orthorhombic Gd2Ni2In in Cmmm, no. 65, (010) surface by DFT (r2SCAN) → surface formation energy 1.18 J m-2
tetragonal Hf3Al2 in P4_2/mnm, no. 136, (221) surface by DFT (r2SCAN) → surface formation energy 2.08 J m-2
BiSc2O2 in I4/mmm, (101) surface by r²SCAN+rVV10 → surface formation energy 1.01 J m-2
rhombohedral S in R-3, no. 148, (40-41) surface by r²SCAN+rVV10 → surface formation energy 0.20 J m-2
Li3Mg8Ag in C2/m, (40-1) surface by DFT (r2SCAN) → surface formation energy 0.76 J m-2
orthorhombic CaNi2Sn in Pmma, no. 51, (001) surface, NM calculation by DFT (r2SCAN) → surface formation energy 0.47 J m-2
tetragonal AgHg2BSe4 in I-42m, no. 121, (110) surface by r²SCAN+rVV10 → surface formation energy 0.36 J m-2
hexagonal LaMg3Ga2 in P6/mmm, no. 191, (20-21) surface by DFT (r2SCAN) → surface formation energy 0.86 J m-2
Er4O4S3 in Amm2, (001) surface by r²SCAN+rVV10 → surface formation energy 1.27 J m-2
LuCuGe in P-6m2, (11-22) surface by DFT (r2SCAN) → surface formation energy 1.34 J m-2
rhombohedral CaGeSe2 in R-3m, no. 166, (10-14) surface by r²SCAN+rVV10 → surface formation energy 0.41 J m-2
tetragonal ordered Mg0.5Cd0.5Ga2S4 in P-4, no. 81, (120) surface by DFT (r2SCAN) → surface formation energy 0.62 J m-2
monoclinic Ag2GeS3 in Cc, no. 9, (110) surface by DFT (r2SCAN) → surface formation energy 0.30 J m-2
orthorhombic RbTl2NbO4 in Imm2, no. 44, (001) surface by DFT (r2SCAN) → surface formation energy 0.31 J m-2
tetragonal Cd3BeTe4 in I-42m, no. 121, (001) surface by DFT (r2SCAN) → surface formation energy 0.39 J m-2
La2Hf2O7 pyrochlore, (211) surface by r²SCAN+rVV10 → surface formation energy 2.08 J m-2
tetragonal TaRu2 in I4/mmm, no. 139, (105) surface by r²SCAN+rVV10 → surface formation energy 3.24 J m-2
orthorhombic Na2HgS2 in Pbca, no. 61, (100) surface by r²SCAN+rVV10 → surface formation energy 0.33 J m-2
monoclinic Pd5Te2 in C2/m, no. 12, (010) surface by DFT (r2SCAN) → surface formation energy 0.63 J m-2
orthorhombic ordered Sc0.5Al0.5N in Pmc2_1, no. 26, (010) surface by DFT (r2SCAN) → surface formation energy 1.84 J m-2
Sr3CaN2Cl2 in Cm, (31-1) surface by DFT (r2SCAN) → surface formation energy 0.50 J m-2
monoclinic PdPtSi2 in P2_1/m, no. 11, (210) surface by DFT (r2SCAN) → surface formation energy 1.40 J m-2
ferroelectric LiNbO3 in R3c, (11-23) surface by DFT (r2SCAN) → surface formation energy 1.18 J m-2
rhombohedral Ti7Ni6 in R-3m, no. 166, (01-15) surface by DFT (r2SCAN) → surface formation energy 2.23 J m-2